According to r2SCAN+rVV10, a bilayer of HfSSe (Se-Hf-S from the bottom) on GaSe sliding from AbbA BaC to AbbA CbA stacking (registry given bottom first, anions in caps, strained to a shared lattice constant a) (remark: not checked against measurements; the shear stress is rough) has a peak interlayer shear stress (out of AbbA CbA stacking) of 333 MPa.

According to rev-vdW-DF2, an antiparallel bilayer of PtS2 sliding from AbC AcB to AbC BaC stacking (under a vertical pressure of 2 GPa, sites lettered from the bottom, anions in capitals) (remark: not checked against measurements) has a critical shear stress for interlayer sliding of 964 MPa.

At the r2SCAN+rVV10 level, parallel-aligned 2L GaSe under interlayer sliding from AbbA-BccB to AbbA-CaaC stacking (compressed along the stacking direction at 1 GPa, stacking written bottom first, anions in caps) (remark: not checked against measurements; the shear stress is rough) shows a critical shear stress for interlayer sliding of 429 MPa.

At the r2SCAN+rVV10 level, a bilayer of SnSSe (S-Sn-Se from the bottom) on GaSe sliding from AbbA BcA to AbbA CaB stacking (sites lettered from the bottom, anions in capitals, strained to a common lattice) (remark: not checked against measurements; the shear stress is rough) shows a peak interlayer shear stress (out of AbbA BcA stacking) of 347 MPa.

At the r2SCAN+rVV10 level, a bilayer of GaSe-type Ga2SSe (S-Ga-Ga-Se from the bottom) on GaSe sliding from AbbA BccB to AbbA CaaC stacking (registry given bottom first, anions in caps, strained to a shared lattice constant a) (remark: not checked against measurements; the shear stress is rough) shows a peak interlayer shear stress (out of AbbA BccB stacking) of 295 MPa.